[r2SCAN+U] MnVF4 [Cmmm], at 300 K: frequency below which heat is carried (50%) = 90 cm-1, frequency below which heat is carried (90%) = 205 cm-1
[r2SCAN+U] MnSO3 [R-3], 600 K: frequency below which heat is carried (50%) = 53 cm-1, frequency below which heat is carried (90%) = 153 cm-1
[r²SCAN] Zn3N2 [Ia-3], at 300 K: frequency below which heat is carried (50%) = 48 cm-1, frequency below which heat is carried (90%) = 139 cm-1
[r²SCAN] Tm2Sn2O7 [Fd-3m], 300 K: frequency below which heat is carried (50%) = 48 cm-1, frequency below which heat is carried (90%) = 256 cm-1